In experiments on AlN (Fm-3m), a = 4.05 Å (rock-salt). According to r2SCAN, B1 aluminium nitride has a cell parameter a of 4.034 Å.